First-principles data

r2SCAN+rVV10 gives one He atom in glassy LaAlO3 (at one cell's bottleneck, in a ring of 3 Al, 1 La and 4 O atoms, centred 2.04 Å from the nearest atom of the undisturbed glass, closest contact He to O 2.20 Å, at the transition state) (remark: a learned potential made the glass) a highest harmonic frequency from the guest-only partial Hessian of 730 cm⁻¹ and a harmonic vibrational frequency of the guest's 2nd highest mode with the glass atoms frozen of 540 cm⁻¹.